Calculated properties

According to r2SCAN meta-GGA, WVSiC3 (Cm) has a density of electronic states g(E) within roughly 0.4 eV on either side of the Fermi level of 0.401 states/eV per atom.